Calculated properties

formula & case & theory & remark & (+1/0) charge transition level above the a-La$_2$O$_3$ VBM [eV] \\
\hline
V_O + NH complex near the a-La$_2$O$_3$/a-SiO$_2$ interface & 0.5 Å into the amorphous La2O3 from interface 1 & HSE & one site in one model; a metastable level; the glass itself may hold the carrier; this method missed its lab check & 0.98 \\